DFT results

formula, symmetry, case, theory, remark, result
hexagonal UPd2Sn3, P6/mmm, -, WC, not the ground state, DOS within ~0.2 eV of EF 1.380 states/eV per atom; electron spin polarization in an energy window around EF 66.66 %; maximum spin magnetic moment on a single atom 2.566 μB
Li2TlGaSe4, Aem2, -, PET-OMAD-S (machine-learned potential), -, Voigt–Reuss–Hill shear modulus 13.71 GPa; VRH Young's modulus 35.95 GPa; largest normal-mode wavenumber at the simulation cell's Brillouin-zone center 401.3 cm-1; ΔE relative to the I-4 configuration 26.47 meV/atom; Poisson's ratio νH in the Hill approximation 0.311; aggregate compressional wave velocity VP 3.158 km/s
tetragonal Ta3Nb4Fe, P4/mmm, spins alternating (100) planes, DFT (r2SCAN), doubtful: it includes the strain energy of another functional's geometry, E − EFM (reference started ferromagnetic) 79.59 meV per Fe atom
AlB7P6As2, P3m1, -, DFT-PBEsol, -, DOS within ~0.4 eV of EF 0.167 states/eV per atom
tetragonal Co2VSi2, I4/mmm, -, DFT (r2SCAN), "doubtful: a missing or small moment may come from starting with too little spin, or none", elastic stiffness c33 382.5 GPa; elastic stiffness c44 65.33 GPa
In2CoAu3Sn3, P3m1, -, DFT-PBEsol, not the ground state, calculated VBM–CBM gap 0.0 eV
tetragonal CuIn5, P4/mmm, -1.5% biaxial strain in the (100) plane, PET-MAD-S 1.6 (machine-learned potential), -, elastic strain energy 1.252 meV/atom; mean in-plane stress σ∥ (positive = tensile) -0.498 GPa
orthorhombic ZrW3Si2, Fmm2, on the lattice of ZrTa3Si2, SCAN, -, calculated VBM–CBM gap 0.0 eV